DFT results

2H-MoTe2 (P63/mmc) with Ta on 2% of the Mo sites (2.6×10²⁰ cm⁻³), bulk layered crystal, periodic array of neutral dopants, at the undoped r2SCAN+rVV10 lattice, site symmetry -6m2 by r2SCAN+rVV10 (remark: not checked against measurements) => mean nearest-neighbor distance of Ta 2.763 Å, displacement of Ta from the lattice site 0.00 Å, mean nearest-neighbor distance of the replaced atom in the undoped host 2.722 Å